Computed values

When the reaction Ga* + 3 F* + Hhfac(g) → Ga vacancy + GaF2(hfac)(g) + HF(g) at a top Ga atom (originally bonded to 5 F) on amorphous GaF3 (1.39 nm² cell) is calculated with r²SCAN+rVV10 (remark: this method missed its lab check on which materials etch; one site of one small amorphous model), the overall reaction energy per atom removed is 2.25 eV.
We ran RPBE//r²SCAN+rVV10 on the reaction Hf* + 4 F* + 3 SiBr4(g) → Hf vacancy + HfFBr3(g) + 3 SiFBr3(g) at a top Hf atom (originally bonded to 6 F) on amorphous HfOF2 (1.39 nm² cell) (remark: r2SCAN+rVV10 missed its lab check on which materials etch; one site of one small amorphous model) and found that its overall reaction energy per atom removed is 0.08 eV.
We ran HSE06-D3(BJ)//r²SCAN+rVV10 on the reaction Al* + 3 F* + pyridine(g) → Al vacancy + AlF3(py)(g) (py = pyridine) at a top Al atom (originally bonded to 3 F and 3 O) on (0001) surface of fluorinated α-Al2O3, 10.2 F atoms/nm² (after surface restructuring, in a cell of 1.37 nm²) (remark: not checked against measurements; the starting site has a lower form; the surface has many rebuilt forms, and lower ones may exist) and found that its overall reaction energy per atom removed is 2.60 eV.
When the etch reaction 1/2 In2O3(s) + 3 HCl(g) + pyridine(g) → InCl3(py)(g) + 1.5 H2O(g) (py = pyridine) of periodic bulk crystal of In2O3 in Ia-3 is calculated with r²SCAN+rVV10, the overall reaction energy per atom removed is -1.55 eV.
We ran r²SCAN+rVV10 on the reaction Hf* + 4 F* + 3 Hhfac(g) → Hf vacancy + HfF(hfac)3(g) + 3 HF(g) at a top Hf atom (originally bonded to 6 F) on amorphous HfF4 model (1.39 nm² slab cell) (remark: this method missed its lab check on which materials etch; one site of one small amorphous model) and found that its overall reaction energy per atom removed is 2.39 eV.
When the reaction Ga* + 3 F* + 2 SiBr4(g) → Ga vacancy + GaFBr2(g) + 2 SiFBr3(g) at a top Ga atom (originally bonded to 3 F and 2 O) on surface-fluorinated β-Ga2O3(010), 11.6 F nm⁻² (1.37 nm² slab cell) is calculated with ωB97M-V//r²SCAN+rVV10 (remark: r2SCAN+rVV10 missed its lab check on which materials etch; the surface is metastable, as it has a lower form), the overall reaction energy per atom removed is 2.74 eV.
We ran r²SCAN+rVV10 on the reaction Al* + 3 F* + 2 H2(g) → Al vacancy + AlH2F(g) + 2 HF(g) at a top Al atom (originally bonded to 4 F and 2 O) on amorphous AlOF model (after surface restructuring, in a cell of 1.39 nm²) (remark: this method missed its lab check on which materials etch; one site of one small amorphous model) and found that its overall reaction energy per atom removed is 9.05 eV.
When the reaction Al* + 3 F* + 3 HBr(g) → Al vacancy + AlBr3(g) + 3 HF(g) at a top Al atom (originally bonded to 5 F) on α-AlF3(01-12) at its fivefold site (1.92 nm² cell) is calculated with RPBE//r²SCAN+rVV10 (remark: r2SCAN+rVV10 missed its lab check on which materials etch), the overall reaction energy per atom removed is 3.83 eV.
We ran ωB97M-V//r²SCAN+rVV10 on the reaction Zr* + 4 F* + 4 HNMe2(g) → Zr vacancy + Zr(NMe2)4(g) + 4 HF(g) at a top Zr atom (originally bonded to already come out onto the surface, 6.4 Å from its site, and has 6 F) on fluorinated (-111) surface of monoclinic ZrO2 with 18.0 F atoms per nm² (after surface restructuring, in a cell of 1.33 nm²) (remark: r2SCAN+rVV10 missed its lab check on which materials etch; the surface has many rebuilt forms, and lower ones may exist; the surface is metastable, as it has a lower form) and found that its overall reaction energy per atom removed is 7.46 eV.
When the reaction Zr* + 4 F* + 3 Hhfac(g) → ZrF(hfac)3(g) + 3 HF(g) at the added Zr atom (originally bonded to 6 F) on β-ZrF4(100) with one added ZrF4 unit (1.54 nm² cell) is calculated with r²SCAN+rVV10 (remark: this method missed its lab check on which materials etch), the overall reaction energy per atom removed is 1.52 eV.
When the reaction Zr* + 4 F* + Ga(NMe2)3(g) → ZrF3(NMe2)(g) + GaF(NMe2)2(g) at the added Zr atom (originally bonded to 6 F) on β-ZrF4(100) with one added ZrF4 unit (1.54 nm² slab cell) is calculated with ωB97M-V//r²SCAN+rVV10 (remark: r2SCAN+rVV10 missed its lab check on which materials etch), the overall reaction energy per atom removed is 2.49 eV.
We ran rev-vdW-DF2//r²SCAN+rVV10 on the reaction Sn* + 4 F* + CH3OH(g) → Sn vacancy + SnF3(OCH3)(g) + HF(g) at a top Sn atom (originally bonded to 6 F) on SnF4(001) facet (1.65 nm² slab cell) (remark: r2SCAN+rVV10 missed its lab check on which materials etch) and found that its overall reaction energy per atom removed is 3.46 eV.
We ran HSE06-D3(BJ)//r²SCAN+rVV10 on the etch reaction MgO(s) + 2 Hacac(g) → Mg(acac)2(g) + H2O(g) of periodic bulk crystal of MgO in Fm-3m (remark: only r2SCAN+rVV10 has a lab check's verdict) and found that its overall reaction energy per atom removed is 0.54 eV.
We ran r²SCAN+rVV10 on the reaction In* + 3 F* + HCl(g) → In vacancy + InF2Cl(g) + HF(g) at a top In atom (originally bonded to 6 F) on InF3(01-12) facet (1.17 nm² slab cell) (remark: this method missed its lab check on which materials etch) and found that its overall reaction energy per atom removed is 4.43 eV.
When the etch reaction ZnO(s) + 2 HCl(g) + 2 pyridine(g) → ZnCl2(py)2(g) + H2O(g) (py = pyridine) of periodic bulk crystal of ZnO in P63mc is calculated with HSE06-D3(BJ)//r²SCAN+rVV10 (remark: only r2SCAN+rVV10 has a lab check's verdict), the overall reaction energy per atom removed is -2.10 eV.
When the reaction Hf* + 4 F* + H(Me2amd)(g) → Hf vacancy + HfF3(Me2amd)(g) + HF(g) (Me2amd = N,N'-dimethylacetamidinate) at a top Hf atom (originally bonded to already come out onto the surface, 6.3 Å from its site, and has 6 F) on fluorinated (-111) surface of monoclinic HfO2 with 18.3 F atoms per nm² (after surface restructuring, in a cell of 1.31 nm²) is calculated with HSE06-D3(BJ)//r²SCAN+rVV10 (remark: r2SCAN+rVV10 missed its lab check on which materials etch; the surface has many rebuilt forms, and lower ones may exist; the surface is metastable, as it has a lower form), the overall reaction energy per atom removed is 2.78 eV.
When the reaction Zn* + 2 Cl* + HCOOH(g) → Zn vacancy + ZnCl(HCOO)(g) + HCl(g) at a top Zn atom (originally bonded to 4 Cl) on δ-ZnCl2 cut to expose its (100) plane (1.82 nm² slab cell) is calculated with ωB97M-V//r²SCAN+rVV10 (remark: r2SCAN+rVV10 missed its lab check on which materials etch), the overall reaction energy per atom removed is 2.99 eV.
When the reaction Ni* + 2 Cl* + 2 SMe2(g) → Ni vacancy + NiCl2(SMe2)2(g) at a top Ni atom (originally bonded to 5 Cl) on NiCl2(10-14) facet (1.44 nm² slab cell) is calculated with HSE06-D3(BJ)//r²SCAN+rVV10 (remark: not checked against measurements; another spin state is close in energy), the overall reaction energy per atom removed is 1.10 eV.
We ran RPBE//r²SCAN+rVV10 on the etch reaction CuCl2(s) + CO(g) → CuCl2(CO)(g) of periodic bulk crystal of CuCl2 in C2/m (remark: only r2SCAN+rVV10 has a lab check's verdict) and found that its overall reaction energy per atom removed is 0.08 eV.
When the reaction Y* + 3 F* + PMe3(g) → Y vacancy + YF3(PMe3)(g) at a top Y atom (originally bonded to 8 F) on YF3(010) facet (1.66 nm² slab cell) is calculated with ωB97M-V//r²SCAN+rVV10 (remark: not checked against measurements), the overall reaction energy per atom removed is 5.48 eV.
When the etch reaction LiF(s) + CO(g) → LiF(CO)(g) of bulk LiF in Fm-3m is calculated with ωB97M-V//r²SCAN+rVV10 (remark: only r2SCAN+rVV10 has a lab check's verdict), the overall reaction energy per atom removed is 2.66 eV.
We ran r²SCAN+rVV10 on the reaction Ir* + Hhfac(g) → Ir(hfac)(g) + 0.5 H2(g) at the added Ir atom (originally bonded to 3 Ir) on Ir(111) with an adatom (1.59 nm² cell) (remark: not checked against measurements) and found that its overall reaction energy per atom removed is 3.50 eV.
We ran RPBE//r²SCAN+rVV10 on the etch reaction NiF2(s) + 2 CH4(g) → Ni(CH3)2(g) + 2 HF(g) of bulk NiF2 in P42/mnm (remark: only r2SCAN+rVV10 has a lab check's verdict; another spin state is close in energy) and found that its overall reaction energy per atom removed is 3.54 eV.
When the reaction Ca* + 2 F* + CH4(g) → Ca vacancy + CaF(CH3)(g) + HF(g) at a top Ca atom (originally bonded to 7 F) on CaF2(111) facet (1.52 nm² slab cell) is calculated with HSE06-D3(BJ)//r²SCAN+rVV10 (remark: r2SCAN+rVV10 missed its lab check on which materials etch), the overall reaction energy per atom removed is 9.09 eV.
We ran RPBE//r²SCAN+rVV10 on the etch reaction TiO2(s) + 4 Hacac(g) → Ti(acac)4(g) + 2 H2O(g) of periodic bulk crystal of TiO2 in P42/mnm (remark: only r2SCAN+rVV10 has a lab check's verdict) and found that its overall reaction energy per atom removed is 1.31 eV.
When the reaction Sc* + 3 F* + 2 pyridine(g) → Sc vacancy + ScF3(py)2(g) (py = pyridine) at a top Sc atom (originally bonded to 5 F) on ScF3(100) at its fivefold site (1.62 nm² cell) is calculated with RPBE//r²SCAN+rVV10 (remark: not checked against measurements; the vacancy's form may be peculiar to r2SCAN+rVV10), the overall reaction energy per atom removed is 2.77 eV.
We ran rev-vdW-DF2//r²SCAN+rVV10 on the etch reaction ZnF2(s) + HCl(g) → ZnFCl(g) + HF(g) of bulk ZnF2 in P42/mnm (remark: only r2SCAN+rVV10 has a lab check's verdict) and found that its overall reaction energy per atom removed is 1.55 eV.
We ran r²SCAN+rVV10 on the etch reaction MnCl2(s) + PMe3(g) → MnCl2(PMe3)(g) of periodic bulk crystal of MnCl2 in R-3m and found that its overall reaction energy per atom removed is 1.13 eV.
We ran RPBE//r²SCAN+rVV10 on the etch reaction Co(s) + 2 Htfac(g) → Co(tfac)2(g) + H2(g) (tfac = trifluoroacetylacetonate) of bulk Co in P63/mmc (remark: only r2SCAN+rVV10 has a lab check's verdict; another spin state is close in energy) and found that its overall reaction energy per atom removed is 0.78 eV.
We ran r²SCAN+rVV10 on the reaction La* + 3 F* + 3 SiCl4(g) → La vacancy + LaCl3(g) + 3 SiFCl3(g) at a top La atom (originally bonded to 9 F) on LaF3(0001) facet (1.33 nm² slab cell) (remark: this method missed its lab check on which materials etch) and found that its overall reaction energy per atom removed is 4.83 eV.
We ran rev-vdW-DF2//r²SCAN+rVV10 on the etch reaction CoCl2(s) + CO(g) → CoCl2(CO)(g) of bulk CoCl2 in R-3m (remark: only r2SCAN+rVV10 has a lab check's verdict; another spin state is close in energy) and found that its overall reaction energy per atom removed is 0.69 eV.
We ran r²SCAN+rVV10 on the etch reaction Mo(s) + HCOOH(g) → Mo(HCOO)(g) + 0.5 H2(g) of bulk Mo in Im-3m and found that its overall reaction energy per atom removed is 4.94 eV.